With r²SCAN, we obtain for NbZrGdB6 [P6_3/mmc] a K0 of 226 GPa.
Calculations on Be4CuLi [P6_3mc] with r²SCAN yield a K0 of 103 GPa.
With r²SCAN, we obtain for PdPbSn [F-43m] a K0 of 78 GPa.
With r²SCAN+U, we obtain for MnCrO4 [Cmmm] a K0 of 240 GPa.